Calculated properties

At the SevenNet-0 (machine-learned potential) level, HfTiW2Si4 in Pmm2, orthorhombic shows a volume of 15.6 Å³/atom. According to PET-OMAD-S (machine-learned potential), AlGa3SbP3 in R3m, rhombohedral has a volume of 22.1 Å³/atom. According to PET-OMat-S (machine-learned potential), CdAl in R-3m, rhombohedral has a volume of 20.0 Å³/atom. According to DFT (PBEsol), L11 NiCu has a volume of 10.8 Å³/atom. According to DFT-LDA, dinickel germanide in P63/mmc, hexagonal has a volume of 11.0 Å³/atom. According to MACE-MPA-0 (machine-learned potential), ScYAl2O6 in P4/mmm, tetragonal has a volume of 9.9 Å³/atom. According to PET-OMat-S (machine-learned potential), Cd3Mg3S5Se in P3m1, trigonal has a volume of 25.2 Å³/atom. According to DFT (PBEsol), MgZn7O8 in P3m1, trigonal has a volume of 11.8 Å³/atom.